With r²SCAN, we obtain for β-Li₃O₄P in Pmn2₁, orthorhombic (at a temperature of 600 K) an ω at 50% κph accumulation (100 nm grains) of 110 cm-1 and an ω at 90% κph accumulation (100 nm grains) of 228 cm-1.